Q: What does MACE-MPA-0 (machine-learned potential) give for a (11-20)-oriented hexagonal LiBaP surface (space group P6_3/mmc) (4.5 Å thick)?
A: The surface energy σ is 0.51 J m-2.